NbAu4 [I4/mmm, no. 139] was studied in PBEsol+DMFT, where its maximum PM-phase persistent d-shell moment equals 0.126 μ_B, its instantaneous d-shell moment (maximum over sites) equals 1.765 μ_B and its quasiparticle mass enhancement factor m*/m_b equals 1.080.
Within PBEsol+DMFT, a neutral Zr vacancy (site 2 of 2) in Hf3Zr4VN8 [R-3m] (32-atom cell) is found to have a maximum PM-phase persistent d-shell moment of 2.241 μ_B and an instantaneous d-shell moment (maximum over sites) of 2.604 μ_B.
Within PBEsol+DMFT, the (010) surface of CrAl [Pnma] (8.3 Å film) is found to have a maximum PM-phase persistent d-shell moment of 1.591 μ_B, an instantaneous d-shell moment (maximum over sites) of 2.628 μ_B and a quasiparticle mass enhancement factor m*/m_b of 2.090.
Ba2MgRuO6 [Fm-3m, no. 225] was studied in PBEsol+DMFT (remark: not the ground state), where its maximum PM-phase persistent d-shell moment equals 1.299 μ_B and its instantaneous d-shell moment (maximum over sites) equals 2.036 μ_B.
The (0001) face of NbCo3 [R-3m, no. 166] (8.2 Å thick) was studied in PBEsol+DMFT, where its maximum PM-phase persistent d-shell moment equals 0.535 μ_B, its instantaneous d-shell moment (maximum over sites) equals 1.764 μ_B and its quasiparticle mass enhancement factor m*/m_b equals 1.717.
Within PBEsol+DMFT, W8Ru6CoNi [Cmmm, no. 65] is found to have a maximum PM-phase persistent d-shell moment of 0.197 μ_B, an instantaneous d-shell moment (maximum over sites) of 1.538 μ_B and a quasiparticle mass enhancement factor m*/m_b of 1.131.
Within PBEsol+DMFT, the (001) face of Co3PdNi [Cmcm, no. 63] (4.0 Å thick) is found to have a maximum PM-phase persistent d-shell moment of 1.495 μ_B, an instantaneous d-shell moment (maximum over sites) of 1.847 μ_B and a quasiparticle mass enhancement factor m*/m_b of 3.468.
Within PBEsol+DMFT, K2FeO6I [Fm-3m, no. 225] (remark: not the ground state) is found to have a maximum PM-phase persistent d-shell moment of 4.664 μ_B and an instantaneous d-shell moment (maximum over sites) of 4.698 μ_B.
A neutral Ru-on-Ti antisite (Ru_{Ti}) in TiMnRuSi [F-43m, no. 216] (32 atoms/cell) was studied in PBEsol+DMFT, where its maximum PM-phase persistent d-shell moment equals 1.160 μ_B and its instantaneous d-shell moment (maximum over sites) equals 2.129 μ_B.
TiCu2Al [Fm-3m] was studied in PBEsol+DMFT, where its maximum PM-phase persistent d-shell moment equals 0.142 μ_B and its instantaneous d-shell moment (maximum over sites) equals 1.659 μ_B.
Within PBEsol+DMFT, Cu-site Cr (Cr_{Cu}) in Cu2CdSnTe4 [I-42m, no. 121] (1 out of 8) is found to have a maximum PM-phase persistent d-shell moment of 4.625 μ_B and an instantaneous d-shell moment (maximum over sites) of 4.667 μ_B.
The (100) face of dicobalt boride [I4/mcm, no. 140] (4.9 Å thick) was studied in PBEsol+DMFT, where its maximum PM-phase persistent d-shell moment equals 1.037 μ_B, its instantaneous d-shell moment (maximum over sites) equals 1.626 μ_B and its quasiparticle mass enhancement factor m*/m_b equals 2.544.
Within PBEsol+DMFT, Y-site Ta (Ta_{Y}) in cubic Laves phase YCo2 [Fd-3m, no. 227] (1 out of 8) is found to have a maximum PM-phase persistent d-shell moment of 0.391 μ_B and an instantaneous d-shell moment (maximum over sites) of 1.510 μ_B.
Fe4CoGe2 [R-3m] was studied in PBEsol+DMFT, where its maximum PM-phase persistent d-shell moment equals 2.098 μ_B and its instantaneous d-shell moment (maximum over sites) equals 2.463 μ_B.
Within PBEsol+DMFT, Rh3Cu5 [R-3m, no. 166] is found to have a maximum PM-phase persistent d-shell moment of 0.172 μ_B and an instantaneous d-shell moment (maximum over sites) of 1.214 μ_B.
Sc-site Mg (Mg_{Sc}) (13-fold site) in Sc3CoAu2 [P4/mmm, no. 123] (1 out of 12) was studied in PBEsol+DMFT, where its maximum PM-phase persistent d-shell moment equals 0.358 μ_B and its instantaneous d-shell moment (maximum over sites) equals 1.462 μ_B.
Within PBEsol+DMFT, a neutral Co vacancy in SrCo2GeN [Cmcm] (30-atom cell) is found to have a maximum PM-phase persistent d-shell moment of 0.495 μ_B and an instantaneous d-shell moment (maximum over sites) of 1.531 μ_B.
Cu2AgNi3O6 [C2/m] was studied in PBEsol+DMFT, where its maximum PM-phase persistent d-shell moment equals 1.476 μ_B, its instantaneous d-shell moment (maximum over sites) equals 1.700 μ_B and its quasiparticle mass enhancement factor m*/m_b equals 3.412.
HfFeGe [I4/mmm, no. 139] was studied in PBEsol+DMFT, where its maximum PM-phase persistent d-shell moment equals 1.753 μ_B and its instantaneous d-shell moment (maximum over sites) equals 2.318 μ_B.
Within PBEsol+DMFT, CrMoCN [P-3m1] is found to have a maximum PM-phase persistent d-shell moment of 0.123 μ_B, an instantaneous d-shell moment (maximum over sites) of 1.875 μ_B and a quasiparticle mass enhancement factor m*/m_b of 1.165.
NiNb2S6 [C2/m, no. 12] was studied in PBEsol+DMFT, where its maximum PM-phase persistent d-shell moment equals 0.021 μ_B and its instantaneous d-shell moment (maximum over sites) equals 1.647 μ_B.
Within PBEsol+DMFT, the (110) face of Ir2NiGe4 [C2/m, no. 12] (10.1 Å thick) is found to have a maximum PM-phase persistent d-shell moment of 0.052 μ_B, an instantaneous d-shell moment (maximum over sites) of 1.000 μ_B and a quasiparticle mass enhancement factor m*/m_b of 1.044.
A neutral vacant Fe site (Va_{Fe}) (next to 4 Fe and 4 Ti) in TiFe2Ir [F-43m, no. 216] (32 atoms/cell) was studied in PBEsol+DMFT, where its maximum PM-phase persistent d-shell moment equals 2.578 μ_B and its instantaneous d-shell moment (maximum over sites) equals 2.799 μ_B.
Within PBEsol+DMFT, a neutral Tl interstitial in TlMnAlF6 [P312] (27-atom cell) is found to have a maximum PM-phase persistent d-shell moment of 4.923 μ_B and an instantaneous d-shell moment (maximum over sites) of 4.930 μ_B.